DFT results

amorphous InGaZnO4 of low density (5.24 g/cm³), Ga atom (bonded to 4 O; 3.50 Å from the defect) at an O vacancy holding one H (charge -1; as H on metal; the missing O was bonded to 2 Ga and 1 Zn; nearest metals Ga at 1.8 Å, Ga at 1.9 Å, Zn at 2.4 Å, Zn at 3.1 Å and Zn at 3.3 Å) / HSE06 on r2SCAN geometries (remark: such values missed their lab check; a learned potential made the glass; metals trap two of the electrons, and in HSE06 such forms are almost never as stable as charge +1) / C_Q(⁷¹Ga) -9.1 MHz